First-principles data

surface V_Si on NiSi(101) (MnP prototype, Si termination), as-cleaved surface cell kept, top atoms shifted to the lowest minimum found by PBEsol (remark: the same calculation in r2SCAN missed its lab check on pure metals' adatoms; this form of the face wouldn't be stable in equilibrium) → barrier height for migration along the [010] direction 0.28 eV, activation energy Q for [010] diffusion, formation plus migration, at exact stoichiometry and 300 °C 0.97 eV